Calculations on monoclinic SrGeO₃ (10-1) on an orthorhombic YCuS₂ (100) substrate with r2SCAN+rVV10 yield a work per unit area to separate the interface into two free surfaces of 0.957 J/m², a shortest distance across the interface of 2.15 Å and an interfacial dipole shift of -1.03 eV.

With r2SCAN+rVV10, we obtain for cubic SrTe (100) on a monoclinic TaON (100) substrate a work per unit area to separate the interface into two free surfaces of 0.551 J/m², a shortest distance across the interface of 2.46 Å and an interfacial dipole shift of -0.829 eV.

Calculations on SnSe2 on TiNBr with r2SCAN+rVV10 yield an interlayer adhesion energy of 11.2 meV/Å^2, a van der Waals gap of 3.48 Å and a dipole-induced potential step at the interface of 0.0193 eV.

Calculations on tetragonal Sn (110) on a tetragonal Nb₅Te₄ (100) substrate, fit 3 with r2SCAN+rVV10 yield a work per unit area to separate the interface into two free surfaces of 0.789 J/m², a shortest distance across the interface of 2.90 Å and a junction contact potential of 0.502 eV.

Calculations on R-3m Ti8C5(01-12) on I41/amd YSi2(001) with r2SCAN+rVV10 yield a work per unit area to separate the interface into two free surfaces of 3.19 J/m², a shortest distance across the interface of 1.88 Å and a junction contact potential of -0.954 eV.

Calculations on Fm-3m Au(111) on R-3m NaLuS2(0001) with r2SCAN+rVV10 (remark: this method failed a lab check: work of separation) yield a work per unit area to separate the interface into two free surfaces of 0.513 J/m².

Calculations on Pnma BaBr2(100) on F-43m InP(110) with r2SCAN+rVV10 yield a work per unit area to separate the interface into two free surfaces of 0.393 J/m², a shortest distance across the interface of 2.73 Å and an interfacial dipole shift of -0.110 eV.

With r2SCAN+rVV10, we obtain for the RuAl (110)/ZrN (001) (rock salt structure) interface a reversible work per unit area to separate the interface into two free surfaces of 2.96 J/m², a work of adhesion (limited to the metal's work of cohesion) of 2.96 J/m², a wetting angle of 84.4 ° and an interlayer distance at the interface of 2.41 Å.